Formula & Space group & Method & E$_{form}$ [eV per atom] & experimental value \\
\hline
Co2(TeO3)F2 & Pnma & r2SCAN+U & -1.69 & - \\
Fe2 K2 Mn3 O10 & C2/m & r2SCAN+U & -1.89 & - \\
K2ThCl6 & Pbcn & r2SCAN+rVV10 & -2.50 & - \\
O4 Sb1 Ta1 & C2/c & r2SCANh & -2.29 & - \\
Tc2Ge & I4/mmm & r²SCAN & -0.11 & - \\
Rh2SiAsPTe & P21 & HSEsol & -0.74 & - \\
Pa3 Rh1 Sn3 Tc2 & P-6 & r²SCAN & -0.48 & - \\
Ga4 Ge3 Se4 Si1 & R-3m & r2SCAN+D4 & -0.45 & - \\
O8 Pa3 & P-62m & r²SCAN & -3.56 & - \\
LaTa3O6 & P63/mcm & HSE06 & -2.84 & - \\
PbGd2S4 & I-42d & HSE06 & -1.74 & - \\
Be4 Co1 Cu3 & Im-3m & r²SCAN & -0.16 & - \\
t-HfO$_{2}$ & - & HSE06 & -3.59 & HfO2 (phase not stated): formation enthalpy = -1140 kJ/mol (293 K) \\
Nb8 O1 Ta1 & Immm & r²SCAN & -0.43 & - \\
Sc2SbBr2 & P-3m1 & r²SCAN & -1.51 & - \\
Al3 B6 Mn5 Ru1 & Amm2 & r²SCAN & -0.40 & - \\
As1 Ga1 Mg2 Se4 Zn2 & R3m & r²SCAN & -0.99 & - \\
Co1 Mo1 Te4 & R3m & r2SCAN+rVV10 & -0.21 & - \\
Ca2 F2 O2 & P2$_{1}$/m & r2SCAN+rVV10 & -3.26 & - \\
Ca1 Hf2 N2 O2 & R-3m & rev-vdW-DF2 & -2.59 & - \\
TaW2GeSi5 & P4/nmm & r²SCAN & -0.28 & - \\
Al2 Nb1 Ti1 & P4/mmm & PBEsol & -0.37 & - \\
In2 S4 Tl1 & I-4 & r²SCAN & -0.55 & - \\
Br3 Cl9 Cs4 Sn2 & Amm2 & r²SCAN & -1.71 & - \\